Calculated properties

According to PBE+D3(BJ), Ga2NP in P3m1 has a mean density of states in a window of roughly ±0.4 eV centred on E_F of 0.068 states/eV per atom.
According to PBEsol, an In_Si center (next to 4 Si) in tin silicide SnSi3 in P-6m2 (substitution level 1/24) (remark: doubtful: the k-mesh, or the interpolation on it, may be too coarse) has a mean density of states in a window of roughly ±0.4 eV centred on E_F of 0.109 states/eV per atom.
At the WC level, the ruthenium niobium oxide RuNbO4 in Cmmm shows a mean density of states in a window of roughly ±0.4 eV centred on E_F of 0.653 states/eV per atom.
At the r²SCAN+SOC level, a Ga_Si center (5-fold site) in thorium cobalt silicide ThCoSi3 in I4mm (substitution level 1/15) shows a mean density of states in a window of roughly ±0.4 eV centred on E_F of 0.351 states/eV per atom.
At the r²SCAN+rVV10 level, a Sb_Zr center in Se2Te2WZr in P3m1 (substitution level 1/4) shows a mean density of states in a window of roughly ±0.4 eV centred on E_F of 0.350 states/eV per atom.
According to r2SCAN, the tantalum titanium silicide Ta3Ti5Si8 in Pmm2 has a mean density of states in a window of roughly ±0.4 eV centred on E_F of 0.537 states/eV per atom.
According to r2SCAN, AuInSb in Amm2 has a mean density of states in a window of roughly ±0.4 eV centred on E_F of 0.361 states/eV per atom.
At the r2SCAN level, a neutral H interstitial in TiB in Pnma (32-atom cell) shows a mean density of states in a window of roughly ±0.4 eV centred on E_F of 0.454 states/eV per atom.